DFT results

Within DFT (PBEsol), monoclinic TaPt2Se2S3Te in Cm (remark: doubtful: it includes the strain energy of another functional's geometry) is found to have an enthalpy of mixing ΔH_mix from the Cm end members TaPt2Se5Te and TaPt2S5Te of -27.20 meV/atom.
Within vdW-DF3-opt1, monoclinic TaPt2Se4STe in Cm (remark: doubtful: it includes the strain energy of another functional's geometry) is found to have an enthalpy of mixing ΔH_mix from the Cm end members TaPt2Se5Te and TaPt2S5Te of 2.495 meV/atom.